We ran GGA-PBEsol on Cd2SSe in C2 and found that its total-energy difference E − E(ordered I212121) is 0.646 meV atom⁻¹. When monoclinic AgGaSSe in #7 (P1 chemical order, 50% hetero-pairs) is calculated with AM05 (remark: doubtful: it includes the strain energy of another functional's geometry), the total-energy difference E − E(ordered I212121) is 3.869 meV atom⁻¹. We ran AM05 on monoclinic BeSiCO in #6 (remark: doubtful: it includes the strain energy of another functional's geometry) and found that its total-energy difference E − E(ordered I212121) is 119.3 meV atom⁻¹. When tetragonal ordered Sn0.125Si0.375Ge0.5 in #115 is calculated with GGA-PBEsol, the total-energy difference E − E(ordered I212121) is 7.640 meV atom⁻¹. When InGaPAs in P1 (P1 order with 58% unlike pairs) is calculated with GGA-PBE, the total-energy difference E − E(ordered I212121) is -2.267 meV atom⁻¹. When GeSSe in Pc is calculated with DFT-LDA (remark: doubtful: it includes the strain energy of another functional's geometry), the total-energy difference E − E(ordered I212121) is 2.122 meV atom⁻¹. We ran WC on orthorhombic ordered Si0.5Ge0.5 in #51 (remark: doubtful: it includes the strain energy of another functional's geometry) and found that its total-energy difference E − E(ordered I212121) is 1.515 meV atom⁻¹. When orthorhombic CuGaSTe in #38 is calculated with optB86b-vdW (remark: doubtful: it includes the strain energy of another functional's geometry), the total-energy difference E − E(ordered I212121) is 56.69 meV atom⁻¹. We ran PBE+D3 on monoclinic SnSSe in #9 (remark: doubtful: it relaxed to a cell whose proportions differ from the given one's by over 8%) and found that its total-energy difference E − E(ordered I212121) is -1.740 meV atom⁻¹.